Formula; Space group; System; Theory; Remark; Result
a shorted capacitor of polar (Pca21) ZrO2 (001) between Ir(111) electrodes; -; 8 cation planes thick, fcc Ir strained to fit the film, abrupt single-domain model, polarization counted from cubic fluorite, planes counted from the interface that the polarization points away from; r2SCAN+rVV10; "not checked against measurements; the electrode is strained by up to 6.2%"; "out-of-plane polar cation–anion displacement δ_z in cation plane 2 0.26 Å; out-of-plane polar cation–anion displacement δ_z in cation plane 3 0.28 Å; out-of-plane polar cation–anion displacement δ_z in cation plane 4 0.28 Å; out-of-plane polar cation–anion displacement δ_z in cation plane 5 0.29 Å; out-of-plane polar cation–anion displacement δ_z in cation plane 6 0.30 Å; out-of-plane polar cation–anion displacement δ_z in cation plane 7 0.31 Å"
Heusler LuCu2In; Fm-3m; r2SCAN structure; DFT-PBEsol; -; v_F (Fermi-surface average) 7.56 ×10⁵ m/s